Computed values

orthorhombic Ga$_{2}$SbAs (space group Pmm2, #25), neutral Ga vacancy (VGa) (next to 1 As and 3 Sb), 24-atom cell; PBE; mean outward NN displacement Δr around the defect -0.317 angstrom; largest atomic shift in the host crystal 0.365 angstrom
trigonal AlInAsP(11$\bar{2}$0) surface (space group P3m1, #156), 4.1 Å film; HSE06@PBE; electron affinity 3.35 eV
monoclinic W$_{5}$Ta (space group P2/m, #10); optB88-vdW; DOS within ~0.2 eV of E$_{F}$ 0.373 states/eV per atom
4H-SiC (space group P63mc), (10-10) surface, 10.7 Å film, hydrogen-capped; PBEsol; ionization energy 4.97 eV
tetragonal SnPbO$_{2}$ (space group I$\bar{4}$m2, #119), ultrathin sheet, 1 layer; MACE-MPA-0 (machine-learned potential) (remark: doubtful: it includes the strain energy of another functional's geometry); ΔE$_{f}$ -1.33 eV per atom
InBi$_{2}$SbTe$_{6}$, neutral Te vacancy (VTe) (site 5 of 6) in a sheet, 20-atom cell; LAK; calculated largest spacing between adjacent energy levels near the Fermi level 0.240 eV; calculated energy gap between occupied and unoccupied states 0.240 eV
(100)-oriented ScCsF4 surface (space group I-4m2), film thickness 12.2 Å; PBEsol; surface energy γ -0.10 J m-2
rhombohedral PbMgSSe(11$\bar{2}$0) surface (space group R3m, #160), 8.1 Å film; PBE; average nearest-neighbor distance ⟨d$_{NN}$⟩ 2.556 angstrom; distance between the top and bottom atomic planes of the slab 6.931 angstrom; minimum distance between any two atoms 2.427 angstrom
rhombohedral BiSbSeTe$_{2}$ (space group R3m, #160), ultrathin sheet, 3 layers; PBE0@PBE (remark: doubtful); ionization energy 5.13 eV
tetragonal NiCoSi$_{4}$(101) surface (space group P4/mmm, #123), 9.2 Å film; PBE; DOS within ~0.2 eV of E$_{F}$ 0.228 states/eV per atom
monoclinic Mo$_{3}$S$_{4}$SeTe (space group Cm, #8), ultrathin sheet, 1 layer; PBEsol (remark: doubtful); electron affinity 3.87 eV
trigonal Hf$_{2}$Se$_{3}$Te (space group P3m1, #156), I substitutional on Se (ISe) (site 2 of 3), 1 in 12; TPSS; DOS within ~0.4 eV of E$_{F}$ 0.248 states/eV per atom
monoclinic AlIn$_{2}$P$_{2}$As(010) surface (space group Cm, #8), 4.1 Å film; PBEsol; ionization energy 5.48 eV
monoclinic InSc$_{2}$N$_{3}$ (space group C2/m, #12), neutral Sc vacancy (VSc) (site 2 of 3), 24-atom cell, from the pure elements; PBE; defect formation enthalpy ΔH$_{f}$ 8.92 eV
NiAs-type chromium(II) telluride; LDA; net magnetic moment μ 1.65 μB/atom; vs experiment: saturation moment per atom 1.2 μB (extrapolated to 0 K)
hexagonal CdMgSe$_{2}$(10$\bar{1}$0) surface (space group P6$_{3}$mc, #186), 3.7 Å film; RPBE; ionization energy 5.74 eV
rhombohedral GeSb$_{2}$Se$_{4}$ (space group R3m, #160), neutral Ge vacancy (VGe), 28-atom cell, from the pure elements; r2SCAN+rVV10 (remark: doubtful: it includes the strain energy of another functional's geometry); defect formation enthalpy ΔH$_{f}$ 1.19 eV
alpha-Ga2O3 (space group R-3c), neutral Ga vacancy, 40-atom cell, Ga-rich; PBE+D3 (remark: doubtful: it includes the strain energy of another functional's geometry); defect formation enthalpy ΔH$_{f}$ 9.10 eV
LiSi2N3 (space group Cmc21), (110) surface, 4.6 Å film; HSE06@PBE; ionization energy 6.10 eV
orthorhombic nickel monogermanide(100) surface (space group Pnma, #62), 10.8 Å film; PET-OMat-S (machine-learned potential); surface energy γ 1.63 J m-2
trigonal Sn$_{2}$TiSr$_{2}$BaO$_{9}$ (space group P$\bar{3}$m1, #164); rigid-ion Morse (force field); single-crystal elastic constant C44 83.83 GPa; highest Gamma-point phonon wavenumber of the calculated cell 820.3 cm⁻¹; VRH Poisson's ratio 0.260; aggregate compressional wave velocity V$_{P}$ 6.694 km/s; S-wave velocity of the polycrystalline material 3.814 km/s; θ$_{D}$^el 534.2 K
cubic PbBaSO$_{6}$(110) surface (space group F$\bar{4}$3m, #216), 5.9 Å film; optB86b-vdW (remark: doubtful: it includes the strain energy of another functional's geometry); surface energy γ 0.32 J m-2
Tl2ZnICl3 (space group P21); PBE; excess enthalpy over a mechanical mixture of P21 Tl$_{2}$ZnI$_{4}$ and P21 Tl$_{2}$ZnCl$_{4}$ 10.44 meV/atom
titanium(III) nitride(001) surface, 12.6 Å film; PBEsol; workfunction 2.96 eV; vs experiment: TiN (Fm-3m): work function 3.74 eV